Computed values

Calculations on InGa2AlP4 in Amm2 with GGA-PBE (remark: doubtful: it includes the strain energy of another functional's geometry) yield an In3AlP4–Ga3AlP4 mixing energy (Amm2 endmembers as reference) of 15.65 meV per atom.